crystal & system & functional & remark & result \\
\hline
a-InGaZnO$_4$ & Zn atom (bonded to 4 O; 2.91 Å from the defect) at an O vacancy (charge +2; the missing O was bonded to 1 In, 1 Ga and 1 Zn; nearest metals In at 2.1 Å, Zn at 2.2 Å, Ga at 2.4 Å, Zn at 2.9 Å and Zn at 3.0 Å) & DFT (r2SCAN) & such values missed their lab check; a learned potential made the glass & quadrupole coupling C_Q of ⁶⁷Zn 34.8 MHz; field-gradient asymmetry η 0.56 \\
the reaction Zn(C2H5)* + H* → Zn* + C2H6* on Cu(111) & - & harmonic transition-state theory on r²SCAN+rVV10//rev-vdW-DF2 & the same calculation in rev-vdW-DF2 missed its lab check on barriers & log10 of the forward rate constant in s⁻¹ (200 °C, per site at unit coverages) -2.9; log10 of the forward rate constant in s⁻¹ (300 °C, per site at unit coverages) -0.1; log10 of the forward rate constant in s⁻¹ (400 °C, per site at unit coverages) 1.9; log10 of the backward rate constant in s⁻¹ (300 °C, per site at unit coverages) -1.8 \\
gas-phase reaction CH3C(NH)NH2 → CH3CN + NH3 & - & rev-vdW-DF2//PBE0-D3(BJ) & the same calculation in ωB97M-V missed its lab check on main-group barriers & activation enthalpy at 298 K (one step) 243.6 kJ/mol \\
Janus WSSe (Se-W-S from bottom to top) on monolayer MoSe$_2$ with AbA BaB stacking & stacking sequence read from the bottom up, capital letters denote anions, lattice-matched by strain & optB86b-vdW & not checked against measurements; sensitive to the choice of valence shells & interlayer spacing between the facing atomic planes 3.194 Å \\
gaseous GeHMe3 & name: trimethylgermane & ωB97X-D3(BJ) & - & Ge-H distance (center to ligand) 1.547 Å; Ge-C distance (center to ligand) 1.953 Å; C-Ge-C angle 110 degrees; C-Ge-H angle 109 degrees \\
wurtzite-type GaN with magnesium substituted on 4.17% and silicon on 4.17% of the cation sites & 0 GPa, Ga$_{44}$Mg$_2$Si$_2$N$_{48}$ quasirandom supercell, single configuration & r²SCAN+rVV10 & not checked against measurements & static permittivity perpendicular to c (at fixed strain) 9.50; static permittivity along c (at fixed strain) 10.47 \\
ZrO$_2$ in the polar orthorhombic Pca2_1 structure with La replacing 3.12% and Al replacing 3.12% of the cations, charge-balanced by vacancies on 1.56% of the O sites & stress-free, single Zr$_{30}$LaAlO$_{63}$ special quasirandom structure, collective polarization reversal through the nonpolar tetragonal intermediate & DFT (PBEsol) & the same calculation in r2SCAN+rVV10 missed its lab check; real films switch at far lower fields & intrinsic coercive field from the path's steepest slope (forward) 8.1 MV/cm; intrinsic coercive field from the path's steepest slope (backward) 5.7 MV/cm \\
fourth transition state in the aqueous cleavage of the Si-N bond of Si(NH2)2F-NHSiH3 (a cluster model of silicon nitride) by water (helped by F⁻) & 3 further explicit waters, etchant at 1 mol/L, associative path; at this point: Si-N breaks & ωB97M-V/SMD//B3LYP-D4 & - & Si-N Wiberg bond order (bond to the leaving group) 0.20; intrinsic atomic orbital charge on the central Si 1.82 e; intrinsic atomic orbital charge on the leaving N -0.97 e \\